Computed values

We ran PBEsol on HSE06 geometries on a Co substitutional on Al (CoAl) in wurtzite aluminum nitride (charge 0, spin 2, about Cs symmetry, nucleus: Co with 4 N at 1.93 to 1.96 Å, part of the defect and with the most spin) (remark: transition-metal guests' couplings missed their lab check; not a gapped ground state in this method; the orbital term is left out, and may be large) and found that its isotropic ⁵⁹Co hyperfine coupling a is -91.0 MHz and its axial ⁵⁹Co hyperfine coupling b (A∥ = a + 2b) is 8.26 MHz.